Computed values

The recoil ejection of Ru from the surface of bare Ru(0001) (kick along the outward normal to the Ru atom, which has 9 Ru-Ru bonds to the surface and is outermost, 0.76 nm² cell at 0 K, one trajectory after a recoil of 8.643 eV) was studied in r²SCAN molecular dynamics, where its magnetic moment within the Ru's atomic spheres (at 14.32 fs) equals 1.58 μB, its magnetic moment within the Ru's atomic spheres (at 26.45 fs) equals 2.35 μB, its magnetic moment within the Ru's atomic spheres (at 42.33 fs) equals 2.75 μB, its magnetic moment within the Ru's atomic spheres (at 60.51 fs) equals 2.91 μB, its magnetic moment within the Ru's atomic spheres (at 78.39 fs) equals 2.99 μB and its magnetic moment within the Ru's atomic spheres (at 104.54 fs) equals 3.06 μB. substitutional N at the O site in a-InGaZnO with In:Ga:Zn = 2:1:3 (charge -1, as a nitride ion, with N bonded to Zn at 1.91 Å, Zn at 1.93 Å, In at 2.03 Å, In at 2.15 Å) was studied in DFT-r2SCAN (remark: a learned potential made the glass), where its highest harmonic wavenumber of the defect's atoms, with the host held equals 713 cm-1 and its Bader charge of that N equals -1.52 e. An O atom (neighbours Ga at 1.87 Å (which has 4 O), Zn at 1.97 Å (4 O), In at 2.07 Å (4 O); 3.95 Å from the defect) at an O vacancy holding two H (charge +1; as H2; the missing O was bonded to 1 In, 1 Ga and 1 Zn; nearest metals In at 2.1 Å, Zn at 2.4 Å, Zn at 2.9 Å, Ga at 3.0 Å and Ga at 3.2 Å) in a-InGaZnO4 (cooling rate 3 K/ps) was studied in DFT-r2SCAN (remark: a learned potential made the glass; it may ionize in a larger cell; this form is never the stable one in HSE06), where its net s spin on the atom (in its PAW sphere) equals 0.006 electrons and its net p spin on the atom (in its PAW sphere) equals 0.058 electrons. α-PbO2-like TiO2 with 2 Ti → Ga and 1 O vacancy per 8-formula-unit cell (lowest in energy of the arrangements tried, cell shape and volume relaxed) was studied in DFT (LDA) (remark: the same calculation in r2SCAN+rVV10 missed its lab check; these methods wrongly put other TiO2 phases below rutile; the α-PbO2-type cell's phonons weren't tested), where its energy relative to the rutile phase equals -1.3 meV per formula unit. dissociative electron attachment to gas-phase InClI yielding Cl⁻ and InI was studied in r²SCAN-D4//ωB97X-D3(BJ) (remark: not checked against measurements), where its thermochemical threshold energy at 0 K equals -1.36 eV. polar orthorhombic (Pca21) ZrO2 with Sr on 3.12% of the cation sites and W on 3.12% of the cation sites (stress-free, one quasi-random Zr30SrWO64 cell, single domain, axis 1 the long one and 3 along the polarization as counted from fluorite) was studied in r²SCAN+rVV10 (remark: not checked against measurements), where its piezoelectric constant d33 equals -3.1 pm/V, its piezoelectric constant d31 equals -4.8 pm/V, its piezoelectric constant d32 equals -2.7 pm/V, its piezoelectric constant d15 equals -3.6 pm/V, its piezoelectric constant d24 equals 9.2 pm/V and its piezoelectric constant d33,f of a clamped film (along c) equals -5.35 pm/V. A C atom (in C2H5; bonded to 2 H and C, and to Ir of the surface) of reacted GaEt3 (split into C2H5Ga (on Ir and O), C2H5 (on O) and C2H5 (on Ir)) on O-covered Ir(111) (0.25 ML, fcc sites, 2×2) (0.98 nm⁻² coverage) was studied in PBEsol ΔSCF on r²SCAN+rVV10 geometries (remark: its lab check passed, but had no case like this; other products may be lower), where its core-level C 1s binding energy (from the Fermi level, calibrated to one measured line) equals 282.87 eV. Within DFT-HSE06, an N atom (bonded to 3 Si at 1.75 to 1.79 Å; 1.8 Å from the defect's centre; 1.3 Å into the amorphous Si3N4 from the interface) at a Si dangling bond (backed by three N) (charge 0; spin moment 1 μB; 2.4 Å into the amorphous Si3N4 from the interface) in a stack of model 2 of the SiO2/Si3N4 interface (remark: one small model of the interface) is found to have an intrinsic-atomic-orbital (IAO) charge of N (ground state) of -1.08 e. Within ωB97M-V//ωB97X-D3(BJ), the gas-phase dissociation B(SiMe3)Cl2 → B(SiMe3)Cl + Cl (remark: not checked against measurements) is found to have a bond dissociation energy at 0 K of 5.17 eV. Within DFT-r2SCAN, Si (Fd-3m) (in compression along [111], other stresses relaxed) is found to have a lowest phonon frequency (over a small supercell's wavevectors without the translations, negative if imaginary, at 18% compressive strain) of 3.22 THz. Within ωB97M-V/C-PCM//B3LYP-D4, the wet-etch step in which aqueous HF2⁻ cleaves the Ge-H bond of the Ge cluster model GeH2(GeH3)-H (3 extra explicit H2O, [etchant] = 1 M, direct route, no adduct) (remark: this method missed its lab check) is found to have a Gibbs energy of the reactant complex relative to the separated reactants (25 °C) of 40.2 kJ/mol, a Gibbs energy of the transition state relative to the separated reactants (Ge-F forms, Ge-H breaks and H transfer, 25 °C) of 137.8 kJ/mol and a Gibbs energy of the product complex relative to the separated reactants (25 °C) of 19.9 kJ/mol. silicon at the coincidence-lattice interface of iridium (111) with the nitrogen-terminated (111) face of TiN (solute on an Ir site 0.8 Å from the interface, one per 1.02 nm², 16:13 cell match, 13.9° rotation, TiN strain 0.8% and 0.8%) was studied in DFT-r2SCAN (remark: not checked against measurements; an idealized interface, with no sites tried inside the TiN), where its segregation energy from a substitutional site in bulk Ir (negative if bound) equals -1.08 eV.